formula; case; functional; remark; initial-state O 1s core-level shift (CLS) from the mean O binding energy in the defect-free film [eV]; O 1s BE shift (initial state only, same atom, defective minus pristine) [eV]
amorphous InGaZnO4 of low density (5.53 g/cm³); "O atom (bonded to 3 In and 1 Zn; 3.28 Å from the defect) at interstitial H (charge +1; as a hydroxyl; nearest metals Zn at 2.5 Å, In at 2.6 Å, In at 2.6 Å, In at 2.7 Å and Ga at 2.9 Å)"; r²SCAN; "not checked against measurements; a learned potential made the glass; without the cell's charged background, about 0.2 eV higher per unit of positive charge; with the core hole its sign may differ"; 0.25; 0.07